First-principles data

Task: estimate the r2SCAN+rVV10 result for CsSmS2 [R-3m].
Answer: incompressibility 46 GPa